Calculations on the second transition state in the aqueous cleavage of the Ga-O bond of Ga(OH)2(H2O)-OGa(OH)2(H2O) (a cluster model of Ga2O3) by HO2⁻ (keeping its O-O bond) (3 further explicit waters, etchant at 1 mol/L, a path on which the metal first binds the new group; at this point: Ga-O breaks) with ωB97M-V/SMD//B3LYP-D4 yield a Ga–O(leaving group) Wiberg bond index of 0.12, a partial charge on the central Ga from IAO population analysis of 1.33 e and an IAO-derived partial atomic charge on the O being displaced of -0.88 e.